{"formula": "Ga₂Li₂GeS₆", "sg": "Fdd2", "xc": "DFT (r2SCAN)", "specific heat cv at 298 K [J/g·K]": 0.582}
{"formula": "ordered Sr₀.₅Ca₀.₅S", "sg": "P4/nmm", "case": "at 600 K", "xc": "r²SCAN+rVV10", "lattice thermal conductivity along the a axis within a single 100 nm grain [W/(m K)]": 3.8, "lattice thermal conductivity κL of an individual 100 nm crystallite along the b axis [W/(m K)]": 3.8, "c-axis lattice thermal conductivity of a single 100 nm grain [W/(m K)]": 2.1}
{"formula": "Cu₂TiP", "sg": "I4₁/amd", "xc": "DFT (r2SCAN)", "plasma frequency along the a axis [eV]": 3.3, "Drude plasma energy ħω_p in the c direction [eV]": 2.7}
{"formula": "Cu₂Mg₃P₃O₁₂", "sg": "C2/c", "xc": "r²SCAN and HSE06", "static dielectric constant": 6.5}
{"formula": "Ba₃Ge₆O₉N₄", "sg": "P3", "case": "at 300 K", "xc": "DFT (r2SCAN)", "cubic anharmonicity of the forces at classical thermal amplitudes as a percentage of the harmonic term": 15, "4ph percentage of the scattering rate of heat-carrying modes": 10, "coherences' conductivity κC as a percentage of total lattice thermal conductivity": 21}
{"formula": "Pd₂Ca₂Ge", "sg": "Fdd2", "xc": "r²SCAN + SOC", "remark": "The undoped crystal's own electrons and holes change the coefficient by 10 μV/K or more up to 10²⁰ per cm³ at 300 K, up to 10²¹ at 600 K and up to 10²¹ at 900 K, and the second set's often at heavier doping and lower temperature too. Those values, of which some even have their sign reversed, hang on the overlap, and on giving electrons and holes the same relaxation time. HSE06 gives these bands no gap", "undoped electrical conductivity over relaxation time along the c axis at room temperature [×10¹⁸ per Ω m s]": 20, "undoped electrical conductivity over relaxation time along the c axis at 600 K [×10¹⁸ per Ω m s]": 25, "undoped electrical conductivity over relaxation time along the c axis at 900 K [×10¹⁸ per Ω m s]": 32}
{"formula": "La2Ti2O5S2", "sg": "I4/mmm", "xc": "DFT (r2SCAN)", "cell volume per atom [Å³/atom]": 16.2}
{"formula": "α-bismuth triborate", "xc": "DFT (r2SCAN)", "second-order elastic constant C44 [GPa]": 14.0, "second-order elastic constant C55 [GPa]": 79.8, "second-order elastic constant C66 [GPa]": 72.6, "second-order elastic constant C15 [GPa]": -61.3, "second-order elastic constant C25 [GPa]": 9.7, "second-order elastic constant C35 [GPa]": -59.9}
{"formula": "MgCu₂SiTeSe₃", "sg": "Cm", "xc": "DFT (r2SCAN)", "position of the strongest infrared absorption band [cm⁻¹]": 395, "intensity of the strongest IR band [km/mol]": 465, "total IR intensity [km/mol]": 1754, "max. polar LO freq. [cm⁻¹]": 414}
{"formula": "AgYSrTe₃", "sg": "Pnma", "xc": "r²SCAN+rVV10", "specific heat cv at 298 K [J/g·K]": 0.219}
{"formula": "Ba2Ag2AsP", "sg": "P-6m2", "case": "holes", "xc": "r²SCAN + SOC", "remark": "The undoped crystal's own electrons and holes change the coefficient by 10 μV/K or more up to 10¹⁸ per cm³ at 600 K and up to 10¹⁹ at 900 K, and the second set's often at heavier doping and lower temperature too. Those values hang on the gap, and on giving electrons and holes the same relaxation time. r2SCAN usually makes a gap too narrow. HSE06 gives these bands a gap of 0.74 eV", "S (300 K, doping 1e+18 cm⁻³) [μV/K]": 355, "S (300 K, doping 1e+19 cm⁻³) [μV/K]": 189, "S (300 K, doping 1e+20 cm⁻³) [μV/K]": 65}
{"formula": "KSr₄B₃O₉", "sg": "Ama2", "xc": "DFT (r2SCAN)", "index of refraction for a-polarized light": 1.706, "nb": 1.696, "refractive index for polarisation parallel to the c-axis": 1.732}